Computed values

At the optB88-vdW//rev-vdW-DF2 level, the reaction Ru(cymene)(chd)* → Ru(chd)* + cymene* on Ru(10-15) (chd: 1,3-cyclohexadiene, cymene: p-cymene) (remark: the same calculation in rev-vdW-DF2 missed its lab check; the barrier may be far too high, as the path may not begin at the reactant's lowest pose) shows a reaction barrier measured from the adsorbed reactant of 1.04 eV and an ETS relative to the gas-phase reactant of -4.46 eV.
At the optB88-vdW//rev-vdW-DF2 level, the dissociation of adsorbed CH₂CHCCH into adsorbed CH₂CHCC and H on the Al/Rh-terminated RhAl(110) surface (remark: the same calculation in rev-vdW-DF2 missed its lab check) shows a reaction barrier measured from the adsorbed reactant of 1.15 eV and an ETS relative to the gas-phase reactant of -1.01 eV.
According to rev-vdW-DF2, the reaction MoH2(cyclo[CCHCHCHCH])(Cp)* → MoH2(Cp)* + cyclo[CCHCHCHCH]* on Mo(111) (remark: this method missed its lab check) has a reaction barrier measured from the adsorbed reactant of 0.50 eV.
According to optB88-vdW//rev-vdW-DF2, the reaction Ir(cod)* → Ir(cyclo[CCH2CH2CHCHCH2CH2CH])* + H* on Ir(211) (cod: 1,5-cyclooctadiene) (remark: the same calculation in rev-vdW-DF2 missed its lab check) has a reaction barrier measured from the adsorbed reactant of 0.28 eV.
According to RPBE//rev-vdW-DF2, *CH₃CH₂I → *C₂H₅ + *I over Rh(111) has a reaction barrier measured from the adsorbed reactant of 0.54 eV and an ETS relative to the gas-phase reactant of 0.22 eV.
According to RPBE//rev-vdW-DF2, the splitting of CH₃N(CH₃)CH₂CHN(CH₃)CH₃* into CH₃N(CH₃)CH₂CH* and N(CH₃)₂* on the CoSi₂(111) surface with silicon as the outermost layer has a reaction barrier measured from the adsorbed reactant of 0.51 eV.
According to rev-vdW-DF2, SiF₃CH₃(ads) → CH₃(ads) + SiF₃(ads) on Si-terminated t-MoSi₂(112) (remark: this method missed its lab check) has a reaction barrier measured from the adsorbed reactant of 1.58 eV and an ETS relative to the gas-phase reactant of 1.28 eV.
At the r2SCAN+rVV10//rev-vdW-DF2 level, the reaction Ti(CH3NCH2)(N(CH3)2)2(Cp)* → Ti(N(CH3)2)2(Cp)* + CH3NCH2* on N/Ti-terminated TiN(100) (remark: the same calculation in rev-vdW-DF2 missed its lab check) shows a reaction barrier measured from the adsorbed reactant of 1.66 eV.
According to RPBE//rev-vdW-DF2, the splitting of RuH₂(PF₃)₄* into RuH₂(PF₃)₃* and PF₃* on the RuAl(100) surface with aluminum as the outermost layer (remark: only an estimate, as no saddle converged; the reactant is unbound in this method, so this means little) has a reaction barrier measured from the adsorbed reactant of 0.36 eV.
At the RPBE//rev-vdW-DF2 level, the reaction Ti(N(CH3)2)3(Cp)* → Ti(cyclo[CCHCHCHCH])(N(CH3)2)3* + H* on Si-terminated TiSi(210) (axes b < c < a) (remark: the barrier may be too low, as DFT didn't follow the whole path; the reactant is unbound in this method, so this means little) shows a reaction barrier measured from the adsorbed reactant of 1.29 eV.
According to rev-vdW-DF2, CH₂CC* → CH₂C* + C* on the Mo/N-terminated β-Mo₂N(001) surface (remark: this method missed its lab check; the program warned about an electronic state) has a reaction barrier measured from the adsorbed reactant of 1.71 eV.
According to RPBE//rev-vdW-DF2, the reaction CH3CH2CH2* → CH3CH2CH* + H* on N-terminated ε-TaN(10-11) has a reaction barrier measured from the adsorbed reactant of 0.81 eV.